Simulation summary

r2SCAN+rVV10 predicts that SnSe(010) [Cmcm] on top of Dy$_2$O$_3$(110) has a W$_{sep}$ of 0.75 J/m², a shortest interatomic distance across the interface of 2.10 Å and a dipole-induced potential shift at the interface of 1.47 eV.